Simulation summary

We ran MACE-MPA-0 (machine-learned potential) on LaNaO6Sn2 [I-42m] (biaxially strained by +1% in the (110) plane) and found that its E_strain is 2.343 meV atom⁻¹ and its average in-plane stress (σxx + σyy)/2 (tensile > 0) is 2.776 GPa.

We ran PBEsol on Fe2Ni3Pt3 [P4mm] (+2% strain applied along the [001] axis) (remark: doubtful) and found that its E_strain is 6.675 meV atom⁻¹ and its longitudinal stress in uniaxial tension (+) or compression (−) is 1.308 GPa.

We ran PBEsol on a free-standing 2D crystal of Al2BN3 (strained +2% along both in-plane axes) and found that its E_strain is 21.67 meV atom⁻¹ and its mean in-plane stress (σxx + σyy)/2 (negative in compression) is 4.556 N/m.

When a free-standing 2D crystal of SSeV (strained -0.5% along both in-plane axes) is calculated with LDA (remark: doubtful), the E_strain is 0.402 meV atom⁻¹ and the mean in-plane stress (σxx + σyy)/2 (negative in compression) is -0.503 N/m.